VMo4Si3 (I4/mcm, tetragonal) by DFT (PBEsol) → N(E) within ~0.4 eV of EF 0.627 states/eV per atom
Hf3TiSe5Te3 (P3m1, trigonal) by LDA+SOC → N(E) within ~0.4 eV of EF 0.338 states/eV per atom
NpSn3 (P4/mmm, tetragonal) by r2SCAN meta-GGA → N(E) within ~0.4 eV of EF 0.643 states/eV per atom, largest single-site spin moment (m_max) 3.831 Bohr magnetons [measured: NpSn3 (Pm-3m): ordered moment = 0.28 μB (for Np)]
ZrWMo2S8 (P-6m2, hexagonal) by HSE06 hybrid DFT → N(E) within ~0.4 eV of EF 0.106 states/eV per atom
Fe8Co2Si (C2/m, monoclinic) by DFT (PBEsol) → N(E) within ~0.4 eV of EF 0.865 states/eV per atom, spin polarisation in the vicinity of the Fermi level -6.32 %, largest single-site spin moment (m_max) 2.488 Bohr magnetons
L12 TaRh3 (Pm-3m, cubic), point defect Cr_Ta, substituted fraction x = 1/8 by r2SCAN meta-GGA → N(E) within ~0.4 eV of EF 0.623 states/eV per atom
Mg3RuPd2Sn3 (P-62m, hexagonal), point defect Bi_Sn, substituted fraction x = 1/9 by TM → N(E) within ~0.4 eV of EF 0.410 states/eV per atom
IrGaAl4 (I41/amd, tetragonal) by vdW-DF-cx → N(E) within ~0.4 eV of EF 0.331 states/eV per atom
Sn3Ge3Si (Imm2), neutral Sn vacancy (site 2 of 6), 28-atom cell by r2SCAN+SOC → N(E) within ~0.4 eV of EF 0.186 states/eV per atom
Ti7VCN7 (R3m, rhombohedral), point defect As_N (site 5 of 7), 4.76% As doping by HISS → N(E) within ~0.4 eV of EF 0.313 states/eV per atom
Sc2Pt3Sn (P-3m1), Al substituting for Sn, 1 in 6 by HSE06 hybrid DFT → N(E) within ~0.4 eV of EF 0.373 states/eV per atom
CsYbS2 (P63/mmc, hexagonal), point defect As_S, substituted fraction x = 1/16 by r2SCAN+D3(BJ)-ATM → N(E) within ~0.4 eV of EF 2.540 states/eV per atom